- Ga5As3Sb2 (space group C2), (100) surface, 9.4 Å film: GGA-PBE surface energy 0.69 J/m²
- GaAlN2 (space group P3m1), (11-20) surface, 9.4 Å film: PBE+D4 (remark: doubtful: it includes the strain energy of another functional's geometry) surface energy 2.42 J/m²
- (11-20)-oriented hexagonal WSiC2 surface (space group P6_3mc, hexagonal), film 4.6 angstroms in thickness: PET-OMat-S (machine-learned potential) surface energy 1.97 J/m²
- (001)-oriented orthorhombic CrNb2CN2 surface (space group Immm, orthorhombic), film 9.2 angstroms in thickness: GGA-PBEsol surface energy 1.98 J/m²
- (10-10)-oriented rhombohedral AgLiCl2 surface (space group R-3m, rhombohedral), film 6.5 angstroms in thickness: r²SCAN (remark: doubtful: it includes the strain energy of another functional's geometry) surface energy 0.36 J/m²
- (100)-oriented orthorhombic AuCuSn8 surface (space group C222, orthorhombic), film 10.0 angstroms in thickness: GGA-PBE surface energy 0.49 J/m²
- Cd2SeTe (space group P3m1), (11-20) surface, 4.4 Å film: PET-OMat-S (machine-learned potential) surface energy 0.15 J/m²
- orthorhombic magnesium orthostannate (Mg2SnO4) (space group Pbam, orthorhombic), (100)-oriented surface, film 5.2 angstroms in thickness: PBE+D3 (remark: doubtful: it includes the strain energy of another functional's geometry) surface energy 1.75 J/m²
- (001)-oriented MnP-type palladium monosilicide surface, film 9.3 angstroms in thickness: PET-MAD-S 1.6 (machine-learned potential) surface energy 1.60 J/m²
- (110)-oriented tetragonal Zr2CN surface (space group P4/mmm, tetragonal), film 9.2 angstroms in thickness: LDA (remark: doubtful: it includes the strain energy of another functional's geometry) surface energy 1.81 J/m²
- Cd5S4Se (space group R3m), (11-20) surface, 6.2 Å film: PET-OMat-S (machine-learned potential) surface energy 0.35 J/m²
- tetragonal lithium cobalt phosphate (LiCoPO4) (space group I-4, tetragonal), (100)-oriented surface, film 11.9 angstroms in thickness: WC (remark: doubtful: it includes the strain energy of another functional's geometry) surface energy 0.78 J/m²
- (11-20)-oriented rhombohedral Ga2GeTe surface (space group R3m, rhombohedral), film 8.3 angstroms in thickness: LDA surface energy 0.60 J/m²
- (010)-oriented orthorhombic PtPdGeSi surface (space group Pmc2_1, orthorhombic), film 18.3 angstroms in thickness: revPBE (remark: doubtful: it includes the strain energy of another functional's geometry) surface energy 1.22 J/m²
- (101)-oriented β-tin surface, film 5.7 angstroms in thickness: PET-OMAD-S (machine-learned potential) surface energy 0.34 J/m²; vs experiment: Sn (I41/amd): mean surface energy 0.685 J/m² (solid-vapour, at the melting point)
- gamma-CuI (space group F-43m), (110) surface, 14.8 Å film: SevenNet-l3i5 (machine-learned potential) surface energy 0.10 J/m²
- (100)-oriented tetragonal Ga2AlPAs2 surface (space group I-4m2, tetragonal), film 7.9 angstroms in thickness: revPBE+D3 (remark: doubtful: it includes the strain energy of another functional's geometry) surface energy 0.93 J/m²
- (010)-oriented orthorhombic MnFeP2 surface (space group Pmn2_1, orthorhombic), film 15.5 angstroms in thickness: r²SCAN (remark: doubtful: it includes the strain energy of another functional's geometry) surface energy 2.07 J/m²
- (001)-oriented monoclinic Ni3Al4 surface (space group C2/m, monoclinic), film 13.7 angstroms in thickness: LDA (remark: doubtful: it includes the strain energy of another functional's geometry) surface energy 1.67 J/m²
- orthorhombic sodium bismuth sulfide (NaBiS2) (space group Fdd2, orthorhombic), (100)-oriented surface, film 9.9 angstroms in thickness: PET-MAD-S 1.6 (machine-learned potential) surface energy 0.61 J/m²
- (11-20)-oriented rhombohedral Ga5PAs2Sb2 surface (space group R3m, rhombohedral), film 6.2 angstroms in thickness: GGA-PBEsol surface energy 0.62 J/m²
- (10-10)-oriented trigonal WMoSi2 surface (space group P-3m1, trigonal), film 10.7 angstroms in thickness: GGA-PBEsol surface energy 2.34 J/m²
- TiMoSi2 (space group P-6m2), (010) surface, 8.8 Å film: PET-OMat-S (machine-learned potential) surface energy 1.87 J/m²
- (110)-oriented cubic CuInAl surface (space group F-43m, cubic), film 6.5 angstroms in thickness: GGA-PBE surface energy 0.84 J/m²
- (110)-oriented rock-salt cesium iodide surface, film 5.4 angstroms in thickness: SCAN (remark: doubtful: it includes the strain energy of another functional's geometry) surface energy 0.15 J/m²
- (10-10)-oriented wurtzite aluminum arsenide surface (space group P6_3mc, hexagonal), film 3.5 angstroms in thickness: LDA surface energy 0.68 J/m²
- cubic palladium (Pd) (space group Fm-3m, cubic), (110)-oriented surface, film 4.2 angstroms in thickness: GGA-PBE surface energy 1.60 J/m²; vs experiment: Pd (fcc, Fm-3m): mean surface energy 2.1 J/m²
- (110)-oriented cubic lanthanum oxyfluoride surface (space group F-43m, cubic), film 6.1 angstroms in thickness: SevenNet-0+D3(BJ) (machine-learned potential) surface energy 0.96 J/m²
- (0001)-oriented beta-tin nitride surface, film 8.7 angstroms in thickness: PET-OMat-S (machine-learned potential) surface energy 1.52 J/m²
- (110)-oriented tetragonal GeSiO4 surface (space group I4_1md, tetragonal), film 6.5 angstroms in thickness: MACE-MPA-0 (machine-learned potential) surface energy 0.94 J/m²
- (110)-oriented orthorhombic TiVSi4 surface (space group F222, orthorhombic), film 8.1 angstroms in thickness: GGA-PBE surface energy 2.32 J/m²
- LiZnSb (space group P63mc), (11-20) surface, 4.3 Å film: GGA-PBE (remark: doubtful: it includes the strain energy of another functional's geometry) surface energy 0.56 J/m²